First-principles data

CCHCC adsorbed on the Rh(211) surface
functional: rev-vdW-DF2
shortest C-Rh distance (adsorbate C, surface Rh): 2.03 Å
length of the longest C-C bond within the adsorbed species: 1.50 Å
d(C–H) in the adsorbate: 1.10 Å